Q: What does r²SCAN (CP2K, on a learned potential's structure, mesh ang: 28, transmission mesh ang: 130) give for a Ru (11-23) grain boundary with P at interstitial site 2 and substitutional S at the tight site?
A: The specific resistance γR is 0.905 fΩ m².

Task: estimate the r2SCAN result for Si-site P at the junction of amorphous Ti0.50Si0.50 with Si (wide sample no. 6, plane 1, site no. 5, local environment: 1 Ti, 4 Si).
Answer: excess volume introduced by the dopant -4.04 Å³, energy remaining after the dopant is removed 0.0010 eV and absolute residual volume change after dopant removal 0.037 Å³

Q: What does BEEF-vdW (VASP, free layers: 2, k points: 12, layers: 4) give for O2 on Ru(0001), with oxygen at 3/4 ML?
A: The O2 dissociation barrier height is 0.43 eV, the dissociative chemisorption energy ΔE_diss of O2 is -2.62 eV and the Φ before O2 adsorption is 6.69 eV.

Q: What does HSE06 give for O hopping along Si⁰-Si³⁺-O at a Si(111)/SiO2 interface, model E (entry 30: Si-Si 2.35 Å, Si-O-Si 131°) at -1.5% strain with charge +1?
A: The energy change ΔE of the diffusion jump is 6.35 eV.

Q: What does the mean of r²SCAN and BEEF-vdW give for O/Os(0001) at -1.3% strain?
A: The adsorption energy E_ads of O at 1/4 monolayer is -2.45 eV, the O–surface stretching frequency at 1/4 ML is 515 cm⁻¹ and the ΔE for exchanging the top two layers in the presence of oxygen is 0.00 eV atom⁻¹.

Task: estimate the RPA (VASP) result for oxygen chemisorbed on a one-atom-thick technetium overlayer on ruthenium on the (111) face of iridium.
Answer: adsorption energy E_ads of O at 1/4 monolayer -3.57 eV and adsorption energy of oxygen on increasing the coverage from 1/4 to 1/2 ML -3.38 eV

Task: estimate the HSE06 (VASP, on a learned potential's structure, cutoff ev: 600, fock grid: Normal) result for the Si⁰→Si³⁺→O jump of sulfur in model E of the Si(111)/SiO2 interface (entry 33: Si-Si distance 2.43 Å, Si-O-Si angle 131°).
Answer: energy change ΔE of the diffusion jump 3.88 eV

Q: What does PET-MAD (a learned potential) give for a Σ3(111) grain boundary in Mo?
A: The grain boundary formation energy is 1.796 J m⁻² and the excess volume per unit area is 0.205 Å.

Q: What does LDA (CP2K, on a learned potential's structure, grid ry: 600, mesh ang: 28, transmission mesh ang: 130) give for a (11-22) GB in Ru with C inserted in interstice 1?
A: The specific resistance γR is 0.426 fΩ m².

Task: estimate the r²SCAN (CP2K, relaxed, arrangements: 3) result for a-SiO2 model A at -10.0% applied strain with Ge migrating along O-Si(IV)-O around site 9 (Si-O-Si = 123° and 127°).
Answer: defect formation energy relative to the atom in c-Si 4.45 eV

Task: estimate the the mean of r²SCAN and BEEF-vdW result for O2 on Pt(111) at +2% strain, with oxygen at 1/4 ML.
Answer: O2 dissociation barrier height 0.29 eV, dissociative chemisorption energy ΔE_diss of O2 -1.35 eV and Φ before O2 adsorption 5.88 eV

Q: What does the mean of r²SCAN and BEEF-vdW give for oxygen on a monolayer of Pt on Pd(111)?
A: The adsorption energy E_ads of O at 1/4 monolayer is -1.14 eV, the adsorption energy of oxygen on increasing the coverage from 1/4 to 1/2 ML is -0.44 eV, the adsorption energy of oxygen on increasing the coverage from 1/2 to 1 ML is 0.7 eV, the work function change at 1/4 ML is 0.12 eV, the O–surface stretching frequency at 1/4 ML is 463 cm⁻¹ and the ΔE for exchanging the top two layers in the presence of oxygen is -0.11 eV atom⁻¹.

Task: estimate the kinetic Monte Carlo on the mean of r²SCAN and BEEF-vdW result for oxygen on Pd(111), after 100 L of O2 at 300 K.
Answer: Θ(O) 0.19 ML

Q: What does r²SCAN (VASP, relaxed, k points: 4) give for phosphorus replacing silicon at site 3, surrounded by 3 Ti, 1 Ge and 2 Si, in an amorphous Ti0.50(Si,Ge)0.50 film contacting Si0.5Ge0.5 (sample 17)?
A: The energy change on segregation from the bulk is -0.96 eV, the ΔΦBn is 0.005 eV and the excess volume introduced by the dopant is -3.47 Å³.

Q: What does HSE06 + spin-orbit coupling give for Si-site B at the junction of amorphous Ti0.50Si0.50 with Si (wide sample no. 6, plane 1, site no. 5, local environment: 1 Ti, 4 Si)?
A: The energy change on segregation from the bulk is -0.85 eV and the ΔΦBn is 0.107 eV.

Task: estimate the HSE06 (our DFT code, layers: 4) result for O2 on a monolayer of Pd on Ru(0001), bare.
Answer: O2 dissociation barrier height 1.52 eV, dissociative chemisorption energy ΔE_diss of O2 -0.42 eV and Φ before O2 adsorption 5.03 eV